Calculated properties

r2SCAN+SOC run on CoB (space group P63/mmc) finished: DOS within ~0.2 eV of EF = 0.184 states/eV per atom
r2SCAN meta-GGA run on K₂S₄SrZn₂ (space group C2/m) finished: formation enthalpy = -1.46 eV per atom
HSEsol run on CMo₂ (space group P-3m1) finished: DOS within ~0.4 eV of EF = 0.395 states/eV per atom, maximum zone-centre phonon frequency ω_max of the modelled cell = 688.9 1/cm
GGA-PBEsol run on CaSnZn (space group P6₃mc), pressure: 1 GPa (remark: without LO-TO splitting) finished: maximum zone-center phonon frequency (no LO-TO splitting) = 229 1/cm
MS1 run on N₂OZr₂ (space group I4/mmm) (remark: doubtful) finished: reciprocal of the direction-averaged inverse hole effective mass = 0.749 m0
DFT-LDA run on K₂Li₂SSe (space group Imma) finished: formation enthalpy = -1.32 eV per atom
r2SCAN meta-GGA run on Cd₃S₂Se (space group P31m) finished: lattice constant a = 7.311 Å, c-axis length = 6.872 Å, density = 5.015 g/cc, average nearest-neighbour interatomic distance = 2.560 Å
GGA-PBEsol run on PbNbO3 (space group Pm-3m) finished: formation enthalpy = -2.05 eV per atom
HISS run on Ir₄P₄STe₃ (space group R3), biaxially strained by +3% in the (0001) plane, cell otherwise fixed finished: computed smallest valence-to-conduction band gap at the same k-point = 2.610 eV, strain energy per atom = 38.19 meV/atom, mean biaxial stress (tension positive) = 10.85 GPa
PET-OMAD-S (machine-learned potential) run on Ti2MoSi (space group P42/mmc) finished: elastic stiffness constant C44 = 70.58 GPa, VRH Poisson's ratio = 0.283, polycrystalline longitudinal sound velocity = 6.636 km/s, speed of sound (shear waves, polycrystal) = 3.649 km/s, θD from elastic constants = 495.9 K
GGA-PBEsol run on Mo₂TaW (space group Cmmm) finished: bulk resistivity at room temperature = 4.5 μΩ·cm
SevenNet-l3i5+D3(BJ) (machine-learned potential) run on ClLaO₃Se (space group P2₁/m) finished: bulk modulus = 32 GPa
PBEsol+DMFT run on AgCo₂La (space group P4/mmm) finished: computed electronic band gap = 0.00 eV
r2SCAN+SOC run on GeSe (space group Cmcm), lattice parameters set to GeTe values finished: DOS within ~0.2 eV of EF = 0.101 states/eV per atom
HSE06 hybrid DFT run on AgMg₂Si₄Sr₂Zn₃ (space group Cm) (remark: doubtful: it includes the strain energy of another functional's geometry) finished: formation enthalpy = -0.23 eV per atom
HSE06 hybrid DFT run on CsCl-type AlRu, ε_biax = -1% in the (110) plane finished: DOS within ~0.2 eV of EF = 0.619 states/eV per atom, average electron speed at the Fermi level = 6.798 10⁵ m/s
HISS run on CuRhRuTa (space group Pmmm) finished: mean atomic volume = 13.9 Å³ per atom
MS-PBEl run on Cd₂HgMgS₄ (space group Pm), -2.4% strain applied along the [001] axis finished: mean atomic volume = 25.2 Å³ per atom
DFT-LDA run on AlCuPtTi (space group F-43m), lattice parameters set to TiNiCuAl values finished: DOS within ~0.2 eV of EF = 0.349 states/eV per atom, average electron speed at the Fermi level = 2.491 10⁵ m/s
optB88-vdW run on Sc3Te2Se (space group P-3m1) finished: mean atomic volume = 24.1 Å³ per atom
GGA-PBEsol run on Eu₄PdPt (space group C2/m) finished: average distance from the Eu site to its 3 nearest neighbors = 2.873 Å
HSE06 hybrid DFT run on CuNiSi₂Y (space group I-4m2) finished: computed electronic band gap = 0.00 eV
r2SCAN meta-GGA run on Rh₂SnY (space group I4/mmm), [110]–[001] shear strain: +1.5% (remark: without LO-TO splitting) finished: maximum zone-center phonon frequency (no LO-TO splitting) = 211 1/cm
PET-OMat-S (machine-learned potential) run on Heusler AlPd₂Zr finished: formation enthalpy = -0.81 eV per atom
HSE06+D3(BJ) run on S₄SnZr (space group Cm) finished: computed electronic band gap = 1.87 eV
r2SCAN meta-GGA run on GePt₂Zn₂ (space group P-3m1) finished: computed electronic band gap = 0.00 eV
HSE06 hybrid DFT run on BaOPbSb₂Sr₂ (space group I4mm) finished: formation enthalpy = -1.39 eV per atom
r2SCAN meta-GGA run on AlPTeZn (space group R3m) finished: computed electronic band gap = 1.57 eV
GGA-PBEsol run on Co₃FeGa₆Ru₂ (space group C2/m) finished: mean atomic volume = 12.2 Å³ per atom
HSE06 hybrid DFT run on BaMg₂P₂ (space group Fddd) finished: computed smallest valence-to-conduction band gap at the same k-point = 1.648 eV
DFT-LDA run on P₂Sn₂Te₅ (space group P-3m1) finished: formation enthalpy = -0.03 eV per atom
r2SCAN meta-GGA run on ordered W₀.₅Mo₀.₅Ge₂ (space group C2/m) finished: electron-phonon mass enhancement parameter λ = 0.129, mean free path of electrons at room temperature = 19.59 nm